When a (010)-oriented film of TlF (roughly 9 Å in thickness, outermost Tl sites occupied by In) is calculated with rMGGAC, the electron affinity is 3.13 eV. When V2PdAu5 in I4/mmm is calculated with SevenNet-0 (machine-learned potential), the E_form is 0.00 eV atom⁻¹. We ran DFT-PBEsol on Ga2AlBAs4 (11-20) in R3m (d_slab = 7.7 Å) and found that its ionization potential (IP) is 5.11 eV. We ran r2SCAN+D3(BJ)-ATM on a neutral missing magnesium atom (site 3 of 3) in Mg3Cd5Te8 in Pm (supercell of 32 atoms) and found that its total spin moment per cell is 2 μ_B and its largest local spin magnetic moment μ_spin is 0.381 μ_B. We ran DFT-HSE06 on CsRbIn2O2 in Cm and found that its minimum nearest-neighbour distance is 2.189 Å. We ran r2SCAN+D3(BJ) on an atomically thin sheet of MnRuSe2 in P-4m2 (2-layer slab) (remark: doubtful) and found that its total magnetic moment per atom is 0.51 Bohr magnetons per atom. We ran r2SCAN+D3(BJ)-ATM on an atomically thin sheet of La2GeI2 in R-3m (1-layer slab) and found that its electron band mass is 0.31 m₀. When Mg2HfO4 (100) in C2/m (d_slab = 10.6 Å) is calculated with r2SCAN+rVV10, the ionization potential (IP) is 6.63 eV.